Formula; System; Theory; Remark; Initial-state O 1s binding-energy shift (relative to its element's mean in the defect-free film) [eV]; Initial-state O 1s binding-energy shift (relative to the same atom without the defect) [eV]
amorphous In-Ga-Zn oxide (In:Ga:Zn = 1:3:6); "O atom (bonded to 2 Ga and 1 Zn; 3.78 Å from the defect) at interstitial H (charge +1; as a hydroxyl; nearest metals Zn at 2.3 Å, Zn at 2.4 Å, Ga at 2.5 Å, Zn at 2.6 Å and Ga at 2.7 Å)"; DFT-r2SCAN; "not checked against measurements; a learned potential made the glass; without the cell's charged background, about 0.2 eV higher per unit of positive charge; with the core hole its sign may differ"; 0.51; 0.06
amorphous 3:1:2 indium-gallium-zinc oxide; "O atom (bonded to 3 In and 1 Ga; 3.10 Å from the defect) at an O vacancy (charge 0; the missing O was bonded to 1 In and 2 Zn; nearest metals Zn at 1.7 Å, Zn at 1.8 Å, In at 1.8 Å, In at 3.2 Å and Ga at 3.5 Å)"; DFT-r2SCAN; "not checked against measurements; a learned potential made the glass; with the core hole its sign may differ"; 0.32; -0.09
amorphous-phase In2O3; "O atom (bonded to 4 In; 3.24 Å from the defect) at an O vacancy holding one H (charge -1; as H on metal; the missing O was bonded to 4 In; nearest metals In at 1.9 Å, In at 2.2 Å, In at 2.4 Å, In at 2.4 Å and In at 3.4 Å)"; DFT-r2SCAN; "not checked against measurements; a learned potential made the glass; it may ionize in a larger cell; metals trap two of the electrons, and in HSE06 such forms are almost never as stable as charge +1; includes a lasting rearrangement of the glass; without the cell's charged background, about 0.2 eV higher per unit of positive charge; with the core hole its sign may differ"; -0.07; -0.01
amorphous InGaZnO4 of low density (5.53 g/cm³); "O atom (bonded to 2 In and 2 Ga; 3.28 Å from the defect) at an O vacancy with one H 2.6 Å away (charge -1; as H on metal; the missing O was bonded to 2 In and 1 Zn; the metals nearest to the vacant site are In at 1.5 Å, In at 1.9 Å, Zn at 3.3 Å, Zn at 3.4 Å and Zn at 3.5 Å)"; DFT-r2SCAN; "not checked against measurements; a learned potential made the glass; the structure isn't a minimum in HSE06; metals trap two of the electrons, and in HSE06 such forms are almost never as stable as charge +1; without the cell's charged background, about 0.2 eV higher per unit of positive charge; with the core hole its sign may differ"; 0.29; 0.32
amorphous Ga-Zn-O with Ga:Zn = 1:1; "O atom (bonded to 1 Ga and 2 Zn; 3.54 Å from the defect) at interstitial H (charge -1; as H on metal; nearest metals Zn at 1.7 Å, Zn at 1.8 Å, Ga at 3.0 Å, Ga at 3.1 Å and Ga at 3.1 Å)"; DFT-r2SCAN; "not checked against measurements; a learned potential made the glass; usually not the lowest form at this charge; without the cell's charged background, about 0.2 eV higher per unit of positive charge; with the core hole its sign may differ"; -0.89; -0.15
amorphous In-Zn-O with In:Zn = 1:3; "O atom (bonded to 1 In and 3 Zn; 3.86 Å from the defect) at an O vacancy holding one H (charge -1; as H on metal; the missing O was bonded to 1 In and 3 Zn; nearest metals Zn at 1.3 Å, In at 2.0 Å, Zn at 2.1 Å, Zn at 2.3 Å and Zn at 3.1 Å)"; DFT-r2SCAN; "not checked against measurements; a learned potential made the glass; it may ionize in a larger cell; metals trap two of the electrons, and in HSE06 such forms are almost never as stable as charge +1; without the cell's charged background, about 0.2 eV higher per unit of positive charge; with the core hole its sign may differ"; 0.09; 0.03
amorphous Ga-Zn oxide (Ga:Zn = 1:2); "O atom (bonded to 2 Ga and 1 Zn; 2.78 Å from the defect) at an O vacancy holding one H (charge +1; as H on metal; the missing O was bonded to 1 Ga and 3 Zn; nearest metals Zn at 1.8 Å, Zn at 1.9 Å, Zn at 2.8 Å, Ga at 3.0 Å and Zn at 3.2 Å)"; DFT-r2SCAN; "not checked against measurements; a learned potential made the glass; includes a lasting rearrangement of the glass; without the cell's charged background, about 0.2 eV higher per unit of positive charge; with the core hole its sign may differ"; -0.13; 0.08
amorphous 5:1:6 indium-gallium-zinc oxide; "O atom (bonded to 4 In; 3.01 Å from the defect) at interstitial H (charge -1; as a hydroxyl; nearest metals In at 2.6 Å, In at 2.6 Å, In at 2.6 Å, Ga at 2.7 Å and Zn at 2.9 Å)"; DFT-r2SCAN; "not checked against measurements; a learned potential made the glass; it may ionize in a larger cell; metals trap two of the electrons, and in HSE06 such forms are almost never as stable as charge +1; includes a lasting rearrangement of the glass; without the cell's charged background, about 0.2 eV higher per unit of positive charge; with the core hole its sign may differ"; -0.07; -0.14